Simulation summary

the reaction Rh(cod)(Cp)* + O* → Rh(cyclo[CCHCHCHCH])(cod)* + OH* on Rh(211) (cod: 1,5-cyclooctadiene) was studied in optB88-vdW//rev-vdW-DF2 (remark: the same calculation in rev-vdW-DF2 missed its lab check), where its activation barrier from the separately adsorbed reactants equals 1.16 eV. Within optB88-vdW//rev-vdW-DF2, the CH₂CH(CH)O + O → CH₂CH(C)O + OH reaction with all species adsorbed on Mo(111) (remark: the same calculation in rev-vdW-DF2 missed its lab check) is found to have an activation barrier from the separately adsorbed reactants of 1.20 eV.